tetragonal rutile SnO₂, Sn-site Gd / r2SCAN with HSE06 band edges + a polaron self-interaction correction (remark: this method missed its lab check on levels) / E_ZPL (electron capture, initial charge 0): 1.97 eV / reorganization energy for electron capture by the q = 0 defect: 1.06 eV / mean phonon energy Eph for capture of an electron by the 0 charge state: 49 meV / lower bound on the HR factor for electron capture at charge 0: 21.8 / classical electron capture barrier for charge state 0: 0.19 eV / emission FWHM at 300 K for electron capture in charge state 0: 0.63 eV
Br-covered Ag(111) (0.9 Br atoms per nm² on the terrace), etch step *Ag + *Br → AgBr(g) (the Ag is an adatom, and takes Br from the terrace), 1.15 nm² supercell / r2SCAN+rVV10 (remark: the saddle may be that of another motion) / Bader charge of the reacting Br at the TS: -0.51 e
non-defective Si–O linkage near the a-SiO₂/a-InGaZnO₄ heterointerface (model 2), 2.1 Å into the amorphous SiO2 from interface 1, total charge 0, reaction: Si-O + a free H atom → Si• + H-O / r²SCAN (remark: one path at one site in one model; an end point may not be fully relaxed; the path dips below its end; not checked against measurements) / ΔE = E_final − E_initial: 0.39 eV
cubic Ni₃Si (Pm3̄m, cubic), Si interstitial / r²SCAN (remark: this method missed its lab check on diffusion in compounds; its lowest form is Si on Ni's site plus Ni interstitial; uses lower magnetic states in which it wasn't relaxed) / migration energy barrier: 0.36 eV / Ea of diffusion including the defect formation energy, stoichiometric compound at 300 °C: 4.49 eV / energy of the migration saddle point above the unreconstructed defect configuration: 0.18 eV
α-quartz SiO₂, B–N defect pair (B_Si–N_O), charge 0, spin 1, about C1 symmetry, nucleus: O with 2 Si at 1.59 to 1.62 Å, 2.63 Å from the atom with the most spin / DD-PBE0 on HSE06 geometries (remark: the ground state is unsure; HSE06, which gave the structure, may spread the hole too far) / a_iso(¹⁷O): -7.35 MHz / uniaxial hyperfine constant b of the oxygen-17 nucleus (A∥ = a + 2b): -2.15 MHz / e²qQ/h for ¹⁷O: -5.39 MHz / N↑ − N↓ in the atom's Voronoi cell: 0.025 electrons
CoSi₂(111) (bare, Si-Co-Si termination), Co atom (in C2CoNO3; bonded to N and 2 C, and to Si and Co of the surface) of reacted Co(CO)3(NO) (split into C2CoNO3 (on Co and Si) and CO (on Co)), adsorption density 0.91 nm⁻² / RPBE ΔSCF on r2SCAN+rVV10 geometries (remark: its lab check passed, but had no case like this; its calibration, in a metal, may not carry over; other products may be lower; less sure for a transition metal in a compound) / binding energy of the Co 2p3/2 photoemission line (zero at the Fermi level, calibrated using one measured line): 779.94 eV
otherwise H-passivated 4H-SiC(0001) surface with bilayer-high steps, reaction C2H2(g) → C2H2* (addition to dangling bonds; one C atom bonds to each site) at two neighbouring atoms of a step's edge (bare C and bare C), 2.62 nm² supercell / r2SCAN+rVV10 / difference in zero-point energy between the transition state and the adsorbed state: -0.01 eV / ZPE correction to the transition state energy, referenced to the separated reactants: 0.01 eV / zero-point vibrational contribution to ΔE_ads in the pre-reaction state: 0.02 eV / change in the product's energy relative to the separated reactants on including ZPE: 0.21 eV
Pd on Pt's site beside a vacancy of Se in free-standing monolayer 1T-PtSe2 / HSE / charge state with the lowest formation energy at midgap EF: 0.00 e / upper end of the range of stable charges: 1 e / q_min (stable charge states): -1 e
tetragonal perovskite BaTiO₃, Ba-site Al / HSE (remark: the perfect host is probably unstable at 0 K; the host's gap is unsure; this method missed its lab check) / trap level Et − Ev (1+/0): 3.33 eV / trap depth Ec − Et (1+/0): 0.04 eV
clean m-HfO₂(1̄11), etch step CH2F2(g) → CH2F (on 1 Hf and 1 O) + F (on 1 Hf) (CH2F2 breaking its C-F bond), 1.31 nm² supercell / rev-vdW-DF2//r2SCAN+rVV10 (remark: not checked against measurements) / pre-reaction adsorption energy, negative for a bound state: -0.65 eV / ΔE from the separated reactants to the product: -2.00 eV
CH₂NH(a) → CH₂N(a) + H(a) on the Si-terminated (111) face of NiSi₂ / r2SCAN+rVV10//rev-vdW-DF2 (remark: not checked against measurements) / energy change of the surface reaction, each species adsorbed on its own: 0.22 eV
amorphous indium gallium zinc oxide with an atomic ratio of In:Ga:Zn = 1:3:2, Ga atom (bonded to 4 O; 3.00 Å from the defect) at interstitial H (charge +1; as a hydroxyl; nearest metals Zn at 2.4 Å, In at 2.4 Å, Zn at 2.5 Å, Zn at 2.7 Å and Zn at 2.7 Å) / LAK on r2SCAN geometries (remark: such values missed their lab check; a learned potential made the glass; the sign means little, as η is near 1) / ⁷¹Ga quadrupolar coupling constant C_Q: 12.0 MHz